Calculated properties

r2SCAN run on La₂MgCo (No. 12) finished: mass per unit volume = 5.38 g/cc
r2SCAN run on Nd₂Ru₃Ge₅ (No. 72) finished: mass per unit volume = 8.73 g/cc
r2SCAN+rVV10 run on BaLaAuTeSe₂ (No. 63) (remark: elastically unstable) finished: mass per unit volume = 6.81 g/cc
r2SCAN run on Y₃Ir₂Si₃ (No. 63) finished: mass per unit volume = 8.02 g/cc
r2SCAN+U run on Fe₃O₄ (No. 74) finished: mass per unit volume = 5.11 g/cc [experimental value: Fe3O4 (magnetite, inverse spinel, Fd-3m): density = 5.18 g/cm³]
r2SCAN run on CaYCu₂Si₄ (No. 38) finished: mass per unit volume = 4.47 g/cc
r2SCAN run on BaPd2InSb (P4/nmm) finished: mass per unit volume = 7.95 g/cc
r2SCAN+rVV10 run on V2MoSe4S2 (P3m1) finished: mass per unit volume = 5.27 g/cc
r2SCAN run on Ba₅Au₂ (No. 15) finished: mass per unit volume = 5.63 g/cc
r2SCAN run on In₅Ga₆Sn (No. 12) finished: mass per unit volume = 6.88 g/cc
r2SCAN run on Sc3AgGa12 (P4/mmm) (remark: elastically unstable) finished: mass per unit volume = 6.56 g/cc
r2SCAN run on GdCd4O(BO3)3 (Cm) finished: mass per unit volume = 6.13 g/cc
r2SCAN run on Re₂O₃(PO₄)₂ (No. 62) finished: mass per unit volume = 5.25 g/cc
r2SCAN+U run on MnOF (No. 166) (remark: elastically unstable) finished: mass per unit volume = 4.91 g/cc
r2SCAN run on Ag₃ScF₇ (No. 8) finished: mass per unit volume = 5.39 g/cc
r2SCAN run on SmCo9Si2 (I41/amd) finished: mass per unit volume = 8.25 g/cc
r2SCAN run on ScVSi (No. 129) finished: mass per unit volume = 4.14 g/cc
r2SCAN run on U₂Mn₁₂P₇ (No. 174) finished: mass per unit volume = 7.63 g/cc
r2SCAN run on Ca3Cu2Si4O14 (C2/c) (remark: elastically unstable) finished: mass per unit volume = 3.59 g/cc
r2SCAN+rVV10 run on Sn₄GeSe₅ (No. 79) finished: mass per unit volume = 5.97 g/cc
r2SCAN run on AgGaMo₂O₈ (No. 164) finished: mass per unit volume = 4.72 g/cc
r2SCAN run on Ba₂NiPdZn₆ (No. 225) finished: mass per unit volume = 6.23 g/cc
r2SCAN run on Ba₂AlTaS₆ (No. 166) finished: mass per unit volume = 4.86 g/cc
r2SCAN run on KCu₄Sb₂ (No. 166) finished: mass per unit volume = 6.17 g/cc
r2SCAN run on BaSr3Ti4O12 (I4mm) finished: mass per unit volume = 5.34 g/cc
r2SCAN run on PdAu₂In₂ (No. 166) (remark: elastically unstable) finished: mass per unit volume = 13.2 g/cc
r2SCAN run on CuTaF₆ (No. 87) finished: mass per unit volume = 4.61 g/cc
r2SCAN run on YCrPt6 (P4/mmm) finished: mass per unit volume = 17 g/cc
r2SCAN run on BiScTaO₆ (No. 102) finished: mass per unit volume = 7.58 g/cc
r2SCAN run on TaB₃ (No. 12) finished: mass per unit volume = 10.3 g/cc
r2SCAN run on Nd₃Co₁₁B₄ (No. 191) finished: mass per unit volume = 8.48 g/cc
r2SCAN+rVV10 run on CsCl-type CaTe (remark: elastically unstable) finished: mass per unit volume = 4.70 g/cc [experimental value: CaTe (B1, Fm-3m): density = 4.33 g/cm³]